DFT results

compound	symmetry	functional	remark	ΔE for release of solid I [eV per I atom]
rhombohedral CsTaI$_{6}$	R$\bar{3}$	rev-vdW-DF2	the crystal is unstable	0.42